Computed values

HISS gives V_O+F near the interface of the HfO2/SiO2/Si(001) stack (model 2) (0.0 Å into the Si from interface 1, the upper (001) face of Si against SiO2) (remark: one site in one model; a metastable level in HSE06; the same calculation in HSE06 missed its lab check) an energy of the +1/0 charge transition level above the valence-band maximum of silicon of 1.25 eV and an energy of the 0/-1 charge transition level above the valence-band maximum of silicon of 1.01 eV.
HISS gives interstitial N near the interface of SiO2 on Si(001) (model 2) (1.3 Å into the Si from interface 1, bonded to 3 Si at charge +1, bonded to 3 Si at charge -1) (remark: one site in one model; a metastable level in HSE06; includes a wider rearrangement of the stack; the defect moves or rebonds away from this site; the same calculation in HSE06 missed its lab check) an energy of the +1/0 charge transition level above the valence-band maximum of silicon of 1.01 eV and an energy of the 0/-1 charge transition level above the valence-band maximum of silicon of 1.09 eV.